Calculated properties

Ba8AsP3Br4 (R-3m)
functional: r2SCAN+rVV10
CBM effective mass: 0.47 mₑ

YPt2Ga2 (P4/nmm)
functional: r2SCAN
ρλ product along the least favorable axis: 38.3 ×10⁻¹⁶ Ω m²

Ga₂Ni₃Ca (No. 191)
functional: r2SCAN
principal EFG component V_zz at the Ca site: 1.44 ×10²¹ V/m²
asymmetry parameter of the electric field gradient at Ca: 0.00
magnitude of C_Q(Ca): 1.42 MHz
frequency of the uppermost Ca NQR line: 0.305 MHz
principal EFG component V_zz at the Ni site: 1.06 ×10²¹ V/m²
asymmetry parameter of the electric field gradient at Ni: 0.37

Au₂Ag₁₃ (No. 2)
functional: r2SCAN
silver 4d density of states at the Fermi energy per eV per silver atom: 0.038
gold 5d density of states at the Fermi energy per eV per gold atom: 0.067

Y₄LaTe₆ (No. 63)
functional: r2SCAN+rVV10
heat of formation: -1.68 eV atom⁻¹

Ta2NiGe (P-1)
functional: r2SCAN
heat of formation: -0.34 eV atom⁻¹

BaMnGeS4 (Fdd2)
functional: r2SCAN+rVV10
number of electrons in occupied 4p states per Ge atom: 2.2
number of electrons in occupied 3p states per S atom: 4.9
occupied S 3p band center relative to the valence band maximum: -2.34 eV

SrY2Se3 (Immm)
functional: r2SCAN+rVV10
average net Bader charge per Sr atom: 1.38 e
average net Bader charge per Y atom: 1.73 e
average net Bader charge per Se atom: -1.61 e